1. L12 PdFe3: DFT-PBEsol average DOS within approximately ±0.2 eV of the Fermi level 1.091 states/eV per atom, ⟨vF⟩ 3.200 10⁵ m/s, electron spin polarization in an energy window around EF -66.46 %, max. atomic spin moment ms 2.698 μB
2. Sn2Ge5Si (R3m), -3% equibiaxial strain in (0001), other strain components zero: DFT (LDA) average DOS within approximately ±0.2 eV of the Fermi level 0.184 states/eV per atom
3. AgNiSn (I4/mmm): DFT-r2SCAN average DOS within approximately ±0.2 eV of the Fermi level 0.389 states/eV per atom
4. PtNiSi2 (Pmn21), +1.5% uniaxial strain along [010], other dimensions held: RPBE average DOS within approximately ±0.2 eV of the Fermi level 0.276 states/eV per atom